Simulation summary

Crystal, Symmetry, Case, Method, Mean nearest-neighbour (NN) spacing [angstrom], Height difference between the highest and lowest nuclei in the film [angstrom], Shortest interatomic distance [angstrom]
(101)-oriented tetragonal Ti3Fe2Al surface, "P4/mmm, tetragonal", 11.1 Å film, DFT (r2SCAN), 2.494, 9.745, 2.275